r2SCAN on HSE06 geometries run on 4H-SiC [P6₃mc, #186], chromium-for-silicon substitution, 4H polytype, charge 0, spin 1, on the quasi-cubic site of Si, about C3v symmetry, nucleus: C with 4 Si at 1.89 to 1.90 Å, 3.11 Å from the atom with the most spin finished: net unpaired spin inside the atomic Voronoi polyhedron = -0.006 electrons
PBEsol on HSE06 geometries run on orthorhombic Si₂N₂O [Cmc2₁, #36], hydrogen interstitial adjacent to antisite oxygen on the nitrogen sublattice, charge -1, spin 1/2, about C1 symmetry, nucleus: Si with 1 H at 1.47 Å, 1 O at 1.66 Å, 2 N at 1.80 to 1.81 Å and 1 Si at 2.48 Å, 2.48 Å from the atom with the most spin (remark: this charge is never the stable one) finished: net unpaired spin inside the atomic Voronoi polyhedron = 0.156 electrons